{"compound": "amorphous InGaZnO4 (a-InGaZnO4)", "system": "In atom (with a share of the trapped electrons; neighbours O at 2.19, 2.21, 2.27 and 2.40 Å; nearest metal Zn at 3.09 Å; 2.66 Å from the defect) at interstitial H (charge -1; as a hydroxyl; nearest metals Ga at 2.3 Å, Ga at 2.4 Å, Zn at 2.4 Å, In at 2.6 Å and Zn at 2.7 Å)", "method": "LAK on r²SCAN geometries", "remark": "such values missed their lab check, which had only other elements; a learned potential made the glass; it may ionize in a larger cell; metals trap two of the electrons, and in HSE06 such forms are almost never as stable as charge +1; includes a lasting rearrangement of the glass", "QCC C_Q for In-115 [MHz]": 137, "ηQ": 0.46}